DFT results

a layer of atomic O on the Si-terminated MnP-type RhSi(011) surface (axes b < a < c, 5.1 O atoms/nm²) was studied in RPBE on rescaled rev-vdW-DF2 geometries (remark: the same calculation in rev-vdW-DF2 missed its lab check on pure metals; metastable, as a structure with a displaced host atom lies lower), where its average adsorption energy per O atom relative to H2O(g) − H2(g), negative if exothermic equals 0.19 eV.